Simulation summary

monoclinic KCuUSe4 in #11 by r2SCAN+rVV10 -> average partial charge on potassium by Bader partitioning 0.81 e, average partial charge on copper by Bader partitioning 0.36 e, average partial charge on uranium by Bader partitioning 1.96 e, average partial charge on selenium by Bader partitioning -0.78 e
tetragonal Pt5TlAs in #123 by r2SCAN -> average partial charge on platinum by Bader partitioning -0.24 e, average partial charge on thallium by Bader partitioning 0.74 e, average partial charge on arsenic by Bader partitioning 0.48 e
tetragonal Cs2AtBr7 in #139 by r2SCAN+rVV10 -> average partial charge on cesium by Bader partitioning 0.90 e, average partial charge on astatine by Bader partitioning 1.02 e, average partial charge on bromine by Bader partitioning -0.40 e
monoclinic C2H6N4O in #14 by r2SCAN+rVV10 -> average partial charge on carbon by Bader partitioning 1.86 e, average partial charge on hydrogen by Bader partitioning 0.50 e, average partial charge on oxygen by Bader partitioning -1.29 e, average partial charge on nitrogen by Bader partitioning -1.35 e
orthorhombic Cs3NaRe6(CN)6S8 in #53 by r2SCAN -> average partial charge on cesium by Bader partitioning 0.90 e, average partial charge on sodium by Bader partitioning 0.91 e, average partial charge on rhenium by Bader partitioning 1.03 e, average partial charge on carbon by Bader partitioning 0.72 e, average partial charge on nitrogen by Bader partitioning -1.46 e, average partial charge on sulfur by Bader partitioning -0.68 e
Pd13Tl9 in P-3m1 by r2SCAN -> average partial charge on palladium by Bader partitioning -0.23 e, average partial charge on thallium by Bader partitioning 0.33 e
monoclinic Ba2Ni2Al in #15 by r2SCAN -> average partial charge on barium by Bader partitioning 1.05 e, average partial charge on nickel by Bader partitioning -1.43 e, average partial charge on aluminum by Bader partitioning 0.75 e
orthorhombic La3Pd2Ga2 in #57 by r2SCAN -> average partial charge on lanthanum by Bader partitioning 1.27 e, average partial charge on palladium by Bader partitioning -1.12 e, average partial charge on gallium by Bader partitioning -0.79 e